DFT results

## InMe3 adsorbed on GaN(10-10), with one F on each top Ga and one H on each top N, coverage 1.01 per nm², intact
r2SCAN+rVV10 results
remark: at best metastable, as a reacted form is lower in r2SCAN+rVV10
deformation energy of the substrate: 0.05 eV
adsorbate contribution to the deformation energy: 0.06 eV
ΔE_int of the deformed adsorbate and slab: -1.04 eV
nonlocal vdW term of the adsorption energy: -0.38 eV